DFT results

Silicon substituting for gallium (Si_Ga) in ordered Sc0.5Ga0.5N (P3m1) (sublattice concentration 1/9) was studied in LDA, where its theoretical widest gap in the density of states around EF equals 1.933 eV and its theoretical energy of the lowest unoccupied state relative to the highest occupied state equals 0.000 eV. Within HSE06, the (110) facet of ordered Mg0.2Zn0.8Zr (P4/mmm) (film thickness 9.4 Å) is found to have a work function Φ of 3.86 eV. Within LDA, a neutral native sulfur interstitial (S_i) in Nb2CuCS2 (P3m1) (24-atom simulation cell, with respect to the elemental phases) is found to have a defect formation energy of 2.75 eV. A neutral Nb vacancy (site 1 of 2) in a sheet of SnTiNb2S8 (36-atom cell, from the pure elements) was studied in HSE06 (remark: doubtful: it includes the strain energy of another functional's geometry), where its defect formation energy equals 3.78 eV. Within HSE06, Si substituting for O in GdVO4 (I41/amd) (1 in 24) (remark: doubtful) is found to have a theoretical widest gap in the density of states around EF of 1.401 eV. Arsenic substituting for oxygen (As_O) in Rb3WO3F3 (R3) (sublattice concentration 1/9) was studied in M05-2X (remark: doubtful), where its theoretical widest gap in the density of states around EF equals 3.889 eV. The (010) facet of La3PSe2 (C2/m) (film thickness 12.7 Å) was studied in PET-OMat-S (machine-learned potential), where its surface formation energy equals 1.10 J m⁻². Within r²SCAN, Co8Si (I4/mmm) is found to have an average DOS within approximately ±0.2 eV of the Fermi level of 0.663 states/eV per atom, a spin polarisation in the vicinity of the Fermi level of -58.69 % and a maximum atom-resolved spin moment of 1.834 μ_B.